DFT results

crystal, space group, case, functional, remark, result
alpha-AlF3, R-3c, on the lattice of GaF3, DFT (PBEsol), -, electron effective mass 0.54 mₑ
B2 ScPt, Pm-3m, -, DFT (PBEsol), without LO-TO splitting, highest phonon wavenumber at q = 0 (without LO–TO splitting) 168 cm^-1
trigonal BeCdSSe, P3m1, -, optB86b-vdW, -, lowest zone-centre optic mode frequency (negative when imaginary) 69.85 cm^-1
cubic HfNiGe, F-43m, -, DFT (PBEsol), -, E_form -0.81 eV per atom